DFT results

DFT (r2SCAN) run on N-doped Au Σ5 (310)[001] symmetric tilt grain boundary (fcc), ground-state interstitial site, Γ = 1/0.54 atoms/nm² (remark: this method missed its lab check) finished: segregation energy from an interstitial site in bulk Au (negative if bound) = -0.71 eV